Calculated properties

Crystal & Space group & Functional & G [GPa] & Young's modulus of elasticity [GPa] & Poisson's ratio ν & ρ [g/cm3] & Modulus of hydrostatic compression [GPa] & Universal elastic anisotropy index \\
\hline
trigonal CuPd2Te6 & P-31m & r2SCAN+rVV10 & 25.5 & 67.8 & 0.33 & 8.00 & 66.2 & 1.1 \\